Computed values

Crystal; Functional; Remark; Result
fluorine incorporated in place of oxygen in an amorphous In-Zn-O network (In-to-Zn ratio of 1 to 1); DD-PBE0; "a learned potential made the glass; not checked against measurements"; standard deviation over sites of the reaction energy of filling the O vacancy (from ½F2, charge +2 when empty and +1 when filled, Fermi level at the conduction band minimum) 0.33 eV
fluorine incorporated in place of oxygen in an amorphous In-Zn-O network (In-to-Zn ratio of 2 to 1); DD-PBE0; "a learned potential made the glass; not checked against measurements; the sites that gave a value needn't be typical"; standard deviation over sites of the reaction energy of filling the O vacancy (from ½F2, charge 0 when empty and +1 when filled, Fermi level at the conduction band minimum) 0.59 eV
chlorine substituting for oxygen in amorphous InGaZnO4 generated with a cooling rate of 270 K/ps; HSE06 (relaxed in HSE06); "a learned potential made the glass; not checked against measurements; the sites that gave a value needn't be typical"; "standard deviation over sites of the reaction energy of filling the O vacancy (from ½Cl2, charge 0 when empty and +1 when filled, Fermi level at the conduction band minimum) 0.52 eV; standard deviation over sites of the reaction energy of filling the O vacancy (from ½Cl2, charge +2 when empty and +1 when filled, Fermi level at the conduction band minimum) 1.00 eV"